Computed values

Crystal & Space group & System & Theory & Remark & Result \\
\hline
amorphous Ga-Zn oxide (Ga:Zn = 1:5) & - & O atom (of those within 4 Å) whose 1s level changes most at an O vacancy (charge +2) & r2SCAN with a full core hole & such values missed their lab check; a learned potential made the glass; some sites include a lasting rearrangement of the glass & shift in the centre of gravity of the O K-edge absorption with respect to the same atom in the absence of the defect, mean across 29 sites 0.03 eV; shift in the centre of gravity of the O K-edge absorption with respect to the same atom in the absence of the defect, minimum across 29 sites -0.26 eV; change in centroid energy of an atom's O K-edge absorption on introducing the defect, highest of 29 sites 0.47 eV; O K-edge XAS centroid shift std. dev. (1σ, 29 sites) 0.20 eV; shift of the intensity-weighted mean energy of the oxygen K-edge absorption from the same atom's defect-free value, averaged across the 5 sites where the absorber is bound to 1 Ga and 2 Zn 0.13 eV; shift of the intensity-weighted mean energy of the oxygen K-edge absorption from the same atom's defect-free value, averaged across the 12 sites where the absorber is bound to 1 Ga and 3 Zn 0.02 eV \\
gaseous MoCl(CO) & - & name: carbonylchloromolybdenum & binary-encounter-Bethe (BEB) theory on G0W0 levels//ωB97X-D3(BJ) & not checked against measurements & electron-impact total ionization cross section (TICS) at 70 eV 12.6 Å²; electron-impact total ionization cross section (TICS) at 100 eV 12.2 Å²; electron-impact total ionization cross section (TICS) at 200 eV 9.66 Å²; electron-impact total ionization cross section (TICS) at 500 eV 5.69 Å²; electron-impact total ionization cross section (TICS) at 1000 eV 3.46 Å² \\
GaN & - & niobium-on-gallium substitution, charge 0, spin 1, about C3v symmetry, nucleus: Nb with 4 N at 2.06 to 2.16 Å, part of the defect and with the most spin & DD-PBE0 on HSE06 geometries & not checked against measurements & ⁹³Nb quadrupolar coupling constant (C$_{Q}$) -12.5 MHz \\
hexagonal Pd$_{2}$Si & #189 & vacancy-assisted aluminum migration, on the Pd sublattice, in a pair with one Pd vacancy & RPBE on r2SCAN geometries & not checked against measurements; activation energies built on it missed their lab check & in-plane migration barrier, (001) plane 0.94 eV; upper bound on the migration barrier for three-dimensional diffusion 1.33 eV; E$_{saddle}$,max (solute hops) − E$_{min}$ (solute–vacancy pair) 0.35 eV \\
(101) surface of α-cristobalite SiO$_{2}$ with 4.9 Q³ silanols per nm² & - & reaction O-SiH2Me* + NH3 → O-SiHMe(NH2)* + H2 (co-reactant's ligand exchange; following O-H* + SiH3Me → O-SiH2Me* + H2; the grafted Si is bonded to one O of the surface), calculated in a cell of 1.63 square nanometers & transition-state theory on HSE06-D3(BJ)//r2SCAN+rVV10 & r2SCAN+rVV10 missed its lab check on barriers; a higher saddle may lie on the way & log10 of the number of barrier crossings per second per free site from the gas at 1 Torr and 100 °C -7.5; log10 of the number of barrier crossings per second per free site from the gas at 1 Torr and 200 °C -5.9; log10 of the number of barrier crossings per second per free site from the gas at 1 Torr and 300 °C -4.8; log10 of the number of barrier crossings per second per free site from the gas at 1 Torr and 400 °C -4.0; log10 surface reaction rate constant (s⁻¹, from the adsorbed state, 100 °C) -6.5; log10 surface reaction rate constant (s⁻¹, from the adsorbed state, 200 °C) -3.0 \\
clean anatase TiO$_{2}$(001) & - & etch step CF4(g) → CF3 (on 1 O and 1 Ti) + F (on 1 Ti), with the surface's Ti-O parted (CF4 breaking its C-F bond), simulation cell with a 1.28 nm² cross-section parallel to the surface & r2SCAN+rVV10 & the saddle covers only a later part of the step; the surface is metastable, as it has a lower form & r(F-C) at the TS, bond broken 1.94 Å; lower bound on the imaginary-mode wavenumber of the transition state 334 cm^-1 \\
second transition state in the aqueous cleavage of the Si-N bond of Si(CH3)(NH2)2-NHSiH3 (a cluster model of SiCN) by HF with H3PO4 & - & 3 further explicit waters, etchant at 1 mol/L, its parts already together, associative path; at this point: H transfer & ωB97M-V/SMD//B3LYP-D4 & - & WBI of the Si–N bond to the leaving group 0.68; partial charge on the central Si from IAO population analysis 1.73 e; charge of the departing N atom in the intrinsic atomic orbital basis -1.04 e \\
single W adatom on Cu(100) with Mg in a quarter of its top layer & - & - & transition-state theory on PBEsol with r2SCAN+rVV10's prefactor & not checked against measurements; the adatom is metastable, as it's lower once it enters or rearranges the surface; functionals disagree on its spin; the added element's arrangement is assumed; the prefactor is assumed, and may be tenfold off & k$_{ex}$ per path, adatom ↔ surface atom (T = 25 °C) 860000 s⁻¹; k$_{ex}$ per path, adatom ↔ surface atom (T = 100 °C) 1.8e+07 s⁻¹; k$_{ex}$ per path, adatom ↔ surface atom (T = 250 °C) 5.6e+08 s⁻¹; k$_{ex}$ per path, adatom ↔ surface atom (T = 400 °C) 3.8e+09 s⁻¹ \\
Ge(100)-(2×1), with one H on each dimer atom & - & reaction Ge-H* + Ta(NMe2)5 → Ge-NMe2* + TaH(NMe2)4 (ligand's swap with surface hydrogen), 1.28 nm² cell & HSE06-D3(BJ)//r2SCAN+rVV10 & not checked against measurements & adsorption energy of the reactant before it reacts (negative values mean binding) -1.01 eV; energy of reaction between isolated reactants and isolated products 0.37 eV; pre-desorption reaction energy, from separated reactants to adsorbed products -0.51 eV; E$_{des}$ of the gaseous product 0.87 eV \\
clean monoclinic HfO$_{2}$(001) slab & - & surface Hf atom (bonded to 6 O, and to Cl of the adsorbate; 1.1 Å below the adsorbate-free surface's top heavy atom) beside intact adsorbed TiCl4, at a coverage of 0.95/nm² & HSE06 ΔSCF on r2SCAN+rVV10 geometries & its lab check passed, but had no case like this; the surface is metastable, as it has a lower form; at best metastable, as a reacted form is lower; less sure for a transition metal in a compound & ΔBE(Hf 4f7/2) vs. the substrate peak 0.46 eV \\
amorphous In-Zn-O with In:Zn = 1:5 & - & O atom (bonded to 4 Zn; 3.87 Å from the defect) at interstitial H (charge -1; as a hydroxyl; nearest metals Zn at 2.2 Å, Zn at 2.3 Å, Zn at 2.4 Å, Zn at 2.4 Å and Zn at 2.5 Å) & HSE06 on r2SCAN geometries & such values missed their lab check; a learned potential made the glass; metals trap two of the electrons, and in HSE06 such forms are almost never as stable as charge +1; includes a lasting rearrangement of the glass & ¹⁷O NMR quadrupolar coupling parameter C_Q 1.46 MHz \\
bixbyite Dy$_{2}$O$_{3}$ & - & strontium-on-dysprosium substitution, lattice site of multiplicity 8 and Wyckoff letter a, bonded to 6 O, bond lengths averaging 2.28 Å & r2SCAN & - & Q$_{Bader}$(Sr), q = +1 1.59 e; Q$_{Bader}$(Sr), q = -1 1.57 e \\
gaseous TiCpMe & - & name: (cyclopentadienyl)(methyl)titanium & G0W0@ωB97X-D3(BJ)//ωB97X-D3(BJ) & not checked against measurements & E$_{B}$ of occupied level 7 (numbered from the HOMO, degenerate levels grouped) 13.4 eV; E$_{B}$ of occupied level 8 (numbered from the HOMO, degenerate levels grouped) 13.5 eV; E$_{B}$ of occupied level 9 (numbered from the HOMO, degenerate levels grouped) 14.0 eV; E$_{B}$ of occupied level 10 (numbered from the HOMO, degenerate levels grouped) 17.7 eV; E$_{B}$ of occupied level 11 (numbered from the HOMO, degenerate levels grouped) 18.2 eV; E$_{B}$ of occupied level 12 (numbered from the HOMO, degenerate levels grouped) 20.5 eV \\
amorphous In-Zn oxide (In:Zn = 1:1) & - & O atom (bonded to 2 In and 1 Zn; 3.23 Å from the defect) at interstitial H (charge +1; as a hydroxyl; nearest metals Zn at 2.5 Å, In at 2.6 Å, In at 2.6 Å, In at 2.7 Å and In at 3.1 Å) & LAK on r2SCAN geometries & such values missed their lab check; a learned potential made the glass; includes a lasting rearrangement of the glass & ¹⁷O NMR quadrupolar coupling parameter C_Q 4.72 MHz \\
clean (010)-oriented NiSi surface (Pnma convention, b shorter than a and c) & - & I atom (bonded to Si of the surface) of reacted HfI4 (split into HfI2 (on Ni and Si), I (on Ni) and I (on Si)), at a coverage of 0.89/nm² & PBEsol ΔSCF on r2SCAN+rVV10 geometries & its lab check passed, but had no case like this; the thin slab distorts; the surface is metastable, as it has a lower form; other products may be lower & I 3d5/2 BE (vs. E$_{F}$, one-point calibration to experiment) 619.30 eV \\
product complex for the gas-phase ligand-exchange reaction Al(CH$_{3}$)$_{2}$Cl + BCl$_{3}$ → Al(CH$_{3}$)Cl$_{2}$ + BCl$_{2}$CH$_{3}$ & - & 2S+1 = 1 & ωB97M-V//ωB97X-D3(BJ) & not checked against measurements & ΔH_298 with respect to the isolated reactants -138.1 kJ/mol \\
SiH$_{4}$ adsorption on the Ru/Si-terminated CsCl-type RuSi(110) surface bearing 12.3 F per nm² & - & 0.97 nm² of surface per periodic cell & optB88-vdW//rev-vdW-DF2 & the same calculation in rev-vdW-DF2 missed its lab check on clean surfaces; the surface itself rearranges; the layer rearranges into a lower form than its reference; an adsorbed state may be short-lived; only a state on top of the layer, and a chemisorbed one may have been missed; it may split as it lands; the layer has a lower arrangement that the search missed; may include a further rebuilding of the surface & ΔE$_{ads}$ (negative for stable adsorption) -0.37 eV \\
4H-SiC & - & nitrogen-on-carbon substitution next to a gallium-on-silicon substitution, charge-state-specific ground-state geometry & DD-r2SCAN & not checked against measurements & algebraically smallest eigenvalue of P$_{ij}$, the elastic dipole tensor, in the 0 charge state (positive if the crystal expands) 1.9 eV; second-largest principal component of the elastic dipole tensor for charge state 0 (positive if the defect expands the lattice) 1.9 eV; largest eigenvalue of the defect force-dipole tensor at charge 0 (positive when the defect expands the lattice) 2.2 eV \\
MgO & - & gallium-on-magnesium substitution, charge 0, spin 1/2, about Oh symmetry, nucleus: Mg with 6 O at 2.10 Å, 5.95 Å from the atom with the most spin, mean of 12 alike & PBEsol on HSE06 geometries & this charge is never the stable one; the isotropic part lacks core polarization & ²⁵Mg Fermi contact term a$_{iso}$ -2.00 MHz; anisotropic ²⁵Mg hyperfine coupling constant b (A∥ = a + 2b) -0.02 MHz \\
the aqueous cleavage of the Si-Si bond of SiH2-Si on an edge of a ten-atom cage cut from silicon and capped with H, as on a (100) face (a cluster model of silicon) by water (helped by H3PO4) & - & 3 further explicit waters, etchant at 1 mol/L, direct path with no adduct & B3LYP-D4/C-PCM & this method missed its lab check & Gibbs free energy increase at 25 °C between the two points that define the ωB97M-V barrier 152.5 kJ/mol \\
AlSb & - & gold-on-aluminum substitution & DD-RSH-CAM & this charge state isn't settled & nearest-neighbour distance d$_{NN}$ of Au (neighbour: Sb), charge +1 2.66 Å; distance of the Au atom from the lattice site, charge +1 0.10 Å \\
amorphous In-Ga-O with In:Ga = 1:1 & - & O atom (bonded to 3 In and 1 Ga; 3.33 Å from the defect) at an O vacancy holding two H (charge +2; as one H on metal and a hydroxyl; the missing O was bonded to 3 In and 1 Ga; nearest metals In at 2.0 Å, In at 2.2 Å, Ga at 2.4 Å, In at 2.8 Å and In at 3.8 Å) & LAK on r2SCAN geometries & such values missed their lab check; a learned potential made the glass & ¹⁷O NMR quadrupolar coupling parameter C_Q -2.18 MHz \\
tetragonal GaAlSb$_{2}$ & #115 & erbium-on-aluminum substitution, chemically ordered alloy & DD-RSH-CAM & - & nearest-neighbour distance d$_{NN}$ of Er (neighbour: Sb), charge 0 2.91 Å; distance of the Er atom from the lattice site, charge 0 0.03 Å \\
gas-phase dissociation NiF(iPr-amd) → Ni(iPr-amd) + F & - & iPr-amd: N,N'-diisopropylacetamidinato & PBE0-D3(BJ)//ωB97X-D3(BJ) & not checked against measurements & energy required to break the bond at T = 0 K 5.01 eV \\